Calculated properties

The band of the bend of GeH bonded to three Ge (10 modes per cell) at the reacting site before the step Ge-H* + Hf(NEtMe)4 → Ge-Hf(NEtMe)3* + HNEtMe on H-saturated Ge(100)-2×1 (two H per dimer, one on each Ge) (1.3 nm² cell) was studied in DFT-PBEsol, where its harmonic wavenumber (intensity-weighted mean) equals 528 cm-1.
the reaction Rh(CH2CHCH2)2* + O* → Rh(CH2CHCH2)* + CH2CH(CH2)O* on Rh(211) was studied in optB88-vdW//rev-vdW-DF2 (remark: this method puts whole depositions too far uphill), where its reaction energy (each species adsorbed separately) equals 0.85 eV.
the N_O defect in a-In-Ga-O (In/Ga = 1/1) (at an O site originally bonded to Ga at 1.90 Å, Ga at 1.92 Å, In at 2.24 Å) was studied in DFT-r2SCAN (remark: a learned potential made the glass; not checked against measurements, and a related check on crystals missed; a single hole may be bound too weakly; one site in one model; may include the glass's own relaxation; includes a lasting rearrangement of the glass), where its transition level below conduction band (+1/0) equals 0.68 eV and its transition level above valence band (+1/0) equals 0.92 eV.
an adatom of Ga on free-standing monolayer GaTe was studied in dielectric-dependent range-separated hybrid r2SCAN, where its most stable charge with Fermi level in mid gap equals 1 e, its highest stable charge equals 1 e and its lowest stable charge equals -1 e.
Within PBEsol on rescaled r2SCAN geometries, a freestanding [110]-oriented nanowire, 0.44 nm in diameter, of rhodium silicide (RhSi) in P213, cubic (8 atoms per repeat, as Rh4Si4) (remark: partly reconstructed from the ideal cut) is found to have a density of states at the Fermi level of 0.875 states/(eV atom).
Within rev-vdW-DF2//r2SCAN+rVV10, the reaction InCH3(g) → InCH3* (adsorption of a growth species) on H/InP(001)-(2×2) (one H on each dimer, 1.39 nm² cell) (remark: not checked against measurements) is found to have an adsorption energy (negative if bound) of -0.78 eV.
The reaction O-H* + BCl3 → O-BCl2* + HCl (first ligand exchange) on hydroxylated alpha-Al2O3 (0001) surface with 15.3 bridging OH groups per square nanometre (1.37 nm² cell) was studied in r2SCAN+rVV10 (remark: not checked against measurements; other bonds change too), where its reaction energy (from the separated reactants to the separated products) equals -0.72 eV, its reaction energy (from the separated reactants to the adsorbed products, before desorption) equals -1.41 eV and its desorption energy of the gaseous product equals 0.69 eV.
Within r2SCAN+rVV10//rev-vdW-DF2, Cu(111) slab with an OH adsorbate layer (0.9 nm² cell) (remark: at best metastable in rev-vdW-DF2) is found to have a mean formation energy per adsorbate (11.1 per nm², against H2O(g) and H2(g)) of -0.10 eV.
Within harmonic transition-state theory on rev-vdW-DF2, the reaction Ni(dmap)2* → Ni(dmap)* + dmap* on Ni/Si-terminated NiSi(111) (dmap: 1-dimethylamino-2-propoxide) (remark: this method missed its lab check on barriers; the surface itself rearranges; DFT didn't follow the whole path) is found to have a log10 of the forward rate constant in s⁻¹ (200 °C) of 11.1, a log10 of the forward rate constant in s⁻¹ (300 °C) of 11.5, a log10 of the forward rate constant in s⁻¹ (400 °C) of 11.8, a log10 of the backward rate constant in s⁻¹ (300 °C, per site at unit coverages) of -16.8 and a log10 of the reaction probability per collision from the gas (300 °C) of 0.0.
interstitial O in a stack of monoclinic HfO2(001) between TaC(001) electrodes (2.6 Å from the electrode's outer plane at interface 1, 7.5×10¹³ per cm²) was studied in DFT-PBEsol (remark: one site in one model; the defect moves or rebonds away from this site), where its number of Bader electrons that the electrode gains from the defect equals -0.85 and its Bader charge of the O atom equals -1.20 e.
Substitutional Li on the Ga site in gallium nitride (GaN) (charge -1, spin 1/2, about C3v symmetry, nucleus: Ga with 4 N at 1.95 to 1.96 Å, 2.97 Å from the atom with the most spin) was studied in DFT-HSE06, where its quadrupole coupling eQVzz/h of ⁶⁹Ga equals 2.33 MHz, its field-gradient asymmetry η equals 0.00, its net spin on the atom (in its Voronoi cell) equals -0.003 electrons, its net p spin on the atom (in its PAW sphere) equals -0.002 electrons and its net d spin on the atom (in its PAW sphere) equals -0.001 electrons.
Within r2SCAN+rVV10, a free-standing (011) film of 7 cation layers cut from non-polar orthorhombic (Pbcn) Hf0.5Zr0.5O2 (indexed on a 4.9 × 5.7 × 5.2 Å cell, Hf and Zr in alternate planes, bare) (remark: this method missed its lab check) is found to have a change from the bulk in the spacing between cation layers 1 and 2 (counted from the face with the higher vacuum level) of -18.4 %, a change from the bulk in the spacing between cation layers 2 and 3 (counted from the face with the higher vacuum level) of 1.7 %, a change from the bulk in the spacing between cation layers 3 and 4 (counted from the face with the higher vacuum level) of 1.6 %, a change from the bulk in the spacing between cation layers 4 and 5 (counted from the face with the higher vacuum level) of 1.6 %, a change from the bulk in the spacing between cation layers 5 and 6 (counted from the face with the higher vacuum level) of 0.5 % and a change from the bulk in the spacing between cation layers 6 and 7 (counted from the face with the higher vacuum level) of -18.0 %.